{"compound": "monoclinic K2NbO3(OH)", "space_group": "Cc, #9", "method": "HSE06", "calculated minimum direct band gap [eV]": 4.11}
{"compound": "rhombohedral PTeI", "space_group": "R3m, #160", "method": "HSE06+D3", "net spin moment [μB/atom]": 0.00}